According to r2SCAN+rVV10 on rev-vdW-DF2 geometries, an ordered monolayer of the carboxylic acid C12H24O3 (R-COOH → RCOO* + H*, R = 11-hydroxyundecyl, H* on a surface anion) on unmodified HfO$_2$(-111) in the monoclinic phase (remark: this kind of calculation missed its lab check) has a packing density with the lower energy per molecule (2.29 vs. 4.58) of 2.29 molecules/nm².